Computed values

formula, system, functional, remark, result
"interfacial N dangling bond backed by two Ga and one Al, with F added, in Si3N4 on the polar faces of Al0.25Ga0.75N", "1.1 Å inside Al0.25Ga0.75N from interface 2, Si3N4/Al0.25Ga0.75N on the (000-1) N face", DFT (r2SCAN), one site in one model; a lower structure may be missing; the passivant doesn't stay bonded at the defect; the defect moves or rebonds away from this site; the same calculation in HSE06 missed its lab check, energy of the 0/-1 transition level relative to the valence-band edge of Al0.25Ga0.75N 1.20 eV; energy of the -1/-2 transition level relative to the valence-band edge of Al0.25Ga0.75N 1.50 eV
nitrogen vacancy with an added hydrogen atom near the interface of Al2O3 deposited on Al0.25Ga0.75N(0001), "1.5 Å inside Al0.25Ga0.75N from interface 1, Al2O3/Al0.25Ga0.75N on the (0001) Ga face", hybrid DFT (HSE06), one site in one model; a metastable level; includes a wider rearrangement of the stack; this method missed its lab check, energy of the +1/0 transition level relative to the valence-band edge of Al0.25Ga0.75N 1.94 eV
gallium vacancy near the interface of SiO2 with the two polar faces of Al0.25Ga0.75N, "3.2 Å deep in Al0.25Ga0.75N, measured from interface 1 (metal-polar (0001) face of Al0.25Ga0.75N against SiO2), 4 N neighbours", HISS, one site in one model; not converged with the cell's size; the same calculation in HSE06 missed its lab check, energy of the -2/-3 transition level relative to the valence-band edge of Al0.25Ga0.75N 3.44 eV